Computed values

With RPBE-D3//r2SCAN+rVV10, we obtain for atomic O adsorbed on GaAs(100)-(2×2), ending in As dimers with one H each (coverage of 0.78 nm⁻²) (remark: not checked against measurements; at best metastable, as a reacted form is lower in r2SCAN+rVV10; a bond of the surface opens) an adsorption energy (negative if bound) of -4.73 eV and an adsorption energy (against half a free O2 molecule) of -1.83 eV.
Calculations on HF on clean Ge(111)-(2×2) with adatoms and rest atoms (associative (non-dissociative) adsorption at 0.60 nm⁻²) with rev-vdW-DF2//r2SCAN+rVV10 (remark: the same calculation in r2SCAN+rVV10 missed its lab check) yield an adsorption energy (negative if bound) of -0.27 eV.
With HSE06-D3//r2SCAN+rVV10, we obtain for NH3 adsorbed on bare α-MoO3(010) (coverage 0.77 per nm², intact) an adsorption energy (negative if bound) of -0.31 eV.
Calculations on SiMe3(NHSiMe3) adsorbed on bare Ru(0001) (associative (non-dissociative) adsorption at 0.99 nm⁻²) with r2SCAN+rVV10 (remark: this method missed its lab check; at best metastable, as a reacted form is lower in r2SCAN+rVV10) yield an adsorption energy (negative if bound) of -1.06 eV.
Calculations on trimethyl(pyrrolidino)silane adsorbed on hydroxylated α-Al2O3(0001), with 15.3 bridging OH per nm² (coverage 0.73 per nm², intact) with rev-vdW-DF2//r2SCAN+rVV10 (remark: not checked against measurements) yield an adsorption energy (negative if bound) of -0.79 eV.
With rev-vdW-DF2, we obtain for OH(ads) on clean W(110) (associative (non-dissociative) adsorption at 0.88 nm⁻²) (remark: the same calculation in r2SCAN+rVV10 missed its lab check) an adsorption energy (negative if bound) of -4.40 eV.
Calculations on CF2 on rutile-phase SnO2(110) bearing 4.7 singly coordinated OH and 4.7 bridging OH per nm² (associative (non-dissociative) adsorption at 0.78 nm⁻²) with HSE06-D3//r2SCAN+rVV10 (remark: not checked against measurements; depends on the slab's thickness; at best metastable, as a reacted form is lower in r2SCAN+rVV10; a bond of the surface opens) yield an adsorption energy (negative if bound) of -1.64 eV.
With ωB97M-V//r2SCAN+rVV10, we obtain for pyridine adsorbed on amorphous InGaZnO4 with 6.9 OH per nm² (associative (non-dissociative) adsorption at 0.86 nm⁻²) (remark: not checked against measurements; one small patch, and a learned potential made the glass; the surface is metastable, as it has a lower form; a bond of the surface opens) an adsorption energy (negative if bound) of -1.08 eV.